When an As substitutional on Si in low quartz (silicon(IV) oxide) (defect charge 0, electron spin 1/2, point symmetry ~C2) is calculated with PBEsol on HSE06 geometries (remark: this charge is never the stable one), the net spin on all the As atoms is 0.37 electrons, the net spin on all the O atoms is 0.61 electrons and the net spin on all the Si atoms is 0.02 electrons.

When an O atom (neighbours Ga at 1.86 Å (which has 5 O), Ga at 1.88 Å (4 O), In at 2.31 Å (4 O), In at 2.42 Å (6 O); 3.77 Å from the defect) at an O vacancy (charge 0; the missing O was bonded to 3 In and 1 Zn; nearest metals In at 1.7 Å, Zn at 1.7 Å, In at 2.3 Å, In at 2.6 Å and Ga at 3.6 Å) in InGaZnO4 in the amorphous phase is calculated with r²SCAN with a full core hole (remark: such values missed their lab check; a learned potential made the glass), the shift of the onset of the O K-edge absorption (relative to the same atom without the defect) is -0.06 eV and the shift of the centroid of the O K-edge absorption (relative to the same atom without the defect) is -0.13 eV.